DFT results

crystal & system & functional & remark & energy relative to Ab Bc stacking [meV per unit cell] & vdW gap d$_{vdW}$ (atomic plane to atomic plane) [angstrom] \\
\hline
parallel bilayer of BN in Ab Ab stacking & -2% in-plane biaxial strain, sites labeled bottom to top, uppercase for anions and lowercase for cations & optB86b-vdW & not checked against measurements; sensitive to the choice of valence shells & 25.53 & 3.525 \\